Simulation summary

r2SCAN molecular dynamics predicts that the recoil ejection of O from the surface of bare α-quartz SiO2(0001), closed by siloxane bridges (10.5 eV O recoil perpendicular to and away from the surface, outermost site, 2 O–Si surface bonds, cell area 1.44 nm², 0 K, one run) has a force pulling the O back (at 4.93 fs) of 6.83 eV/Å, a force pulling the O back (at 10.93 fs) of 7.60 eV/Å, a force pulling the O back (at 20.11 fs) of 1.84 eV/Å, a force pulling the O back (at 33.93 fs) of 1.28 eV/Å and a force pulling the O back (at 54.65 fs) of 0.36 eV/Å.